First-principles data

| Crystal | System | Functional | Remark | log10 of the rate per vacant site in s⁻¹ for barrier crossing from the gas phase, 1 Torr and 25 °C | log10 of the rate per vacant site in s⁻¹ for barrier crossing from the gas phase, 1 Torr and 250 °C | log10 of the rate per vacant site in s⁻¹ for barrier crossing from the gas phase, 1 Torr and 600 °C |
|---|---|---|---|---|---|---|
| Si(100)-(2×1) passivated with one F per dimer atom (two per dimer) | etch step F2(g) → F (on a further Si) + F (on its neighbour Ge and a further Si), with the surface's Ge-Si parted (the first reaction of F2 near the Si-Ge back bond of (*Ge)2SiF2; once the site has reacted with 1 F2; Ge in place of two of the site's Si neighbours), 1.18 nm² supercell | transition-state theory on HSE06-D3(BJ)//r²SCAN+rVV10 | r2SCAN+rVV10 missed its lab check on barriers; another bond may react more easily; the saddle may be that of another motion | 2.3 | 2.8 | 3.2 |